First-principles data

orthorhombic Ru2Cu6Ni in #71 / r²SCAN / mass per unit volume 9.868 g/cm3 / average nearest-neighbor distance 2.451 angstrom / unit-cell edge length a 3.733 angstrom / cell length b 7.450 angstrom / unit-cell edge length c 7.770 angstrom / average distance d_avg from Cu to the 12 nearest atoms 2.572 angstrom
rhombohedral V2Te3 in #148 / GGA-PBEsol (remark: not the ground state) / mass per unit volume 7.016 g/cm3 / average nearest-neighbor distance 2.698 angstrom / unit-cell edge length a 6.675 angstrom / unit-cell edge length c 17.84 angstrom / average distance d_avg from V to the 6 nearest atoms 2.706 angstrom
triclinic V2NbTa3N3 in #1 / r²SCAN / mass per unit volume 11.55 g/cm3 / average nearest-neighbor distance 2.074 angstrom / unit-cell edge length a 4.835 angstrom / cell length b 5.170 angstrom / unit-cell edge length c 5.173 angstrom / average distance d_avg from Nb to the 3 nearest atoms 2.142 angstrom
BiSbSe3 in Cm / HSE06+D3 / mass per unit volume 6.538 g/cm3 / average nearest-neighbor distance 2.799 angstrom / unit-cell edge length a 7.053 angstrom / cell length b 12.21 angstrom / unit-cell edge length c 10.05 angstrom / lattice angle β of the conventional cell 90.08 degrees
orthorhombic Mo3VGe8 in #71 / r²SCAN / mass per unit volume 8.536 g/cm3 / average nearest-neighbor distance 2.660 angstrom / unit-cell edge length a 4.671 angstrom / cell length b 8.200 angstrom / unit-cell edge length c 9.344 angstrom / average distance d_avg from Mo to the 10 nearest atoms 2.709 angstrom
triclinic ordered RbGaSe1.5S0.5 in #1 / r²SCAN / mass per unit volume 3.821 g/cm3 / average nearest-neighbor distance 2.645 angstrom / unit-cell edge length a 6.109 angstrom / cell length b 7.044 angstrom / unit-cell edge length c 7.076 angstrom / average distance d_avg from Ga to the 4 nearest atoms 2.388 angstrom
hexagonal Cd3Zn3Ba5 in #187 / r²SCAN / mass per unit volume 5.438 g/cm3 / average nearest-neighbor distance 3.175 angstrom / unit-cell edge length a 6.174 angstrom / unit-cell edge length c 11.29 angstrom / average distance d_avg from Zn to the 3 nearest atoms 2.635 angstrom / average distance d_avg from Cd to the 3 nearest atoms 3.044 angstrom
monoclinic BiHfSr2O6 in #12 / r²SCAN / mass per unit volume 7.468 g/cm3 / average nearest-neighbor distance 2.171 angstrom / unit-cell edge length a 10.18 angstrom / cell length b 5.917 angstrom / unit-cell edge length c 5.948 angstrom / lattice angle β of the conventional cell 125.2 degrees